First-principles data

Q: What does PBEsol give for rhombohedral C5CrHf2Ti2 [R-3m, #166] ((0001) biaxial strain, ε = -1%)?
A: The volume is 10.3 A^3/atom.

Task: estimate the GW (G₀W₀@PBE) result for ilmenite-type AsLiO3 [R-3, #148] (biaxially strained by +1.6% in the (0001) plane, cell otherwise fixed).
Answer: computed E_gap 5.57 eV